hexagonal VN (vanadium mononitride) [P-6m2, No. 187], fluorine at an interstitial site, lowest-energy site, F coordinated by 3 V and 6 N by DFT (r2SCAN) => ħω_min of the three F normal modes (frozen host) 53 meV, intermediate ħω of the three localized F modes in a rigid host lattice 102 meV, highest vibrational mode energy ħω of F (host atoms fixed) 102 meV